Simulation summary

ωB97X-D3(BJ) predicts that gaseous SeCl(OiPr)⁺ (doublet, cation of: chloro(isopropoxo)selenium) (remark: the ion is at best metastable) has a zero point energy (ZPE) of 2.726 eV.